Calculations on MnAlSi (I4mm) (at 600 K) with r²SCAN yield an a-axis lattice thermal conductivity of a single 100 nm grain of 14 W/(m·K), a lattice thermal conductivity κ_L of an individual 100 nm crystallite along the b axis of 14 W/(m·K) and a c-axis lattice thermal conductivity of a single 100 nm grain of 13 W/(m·K).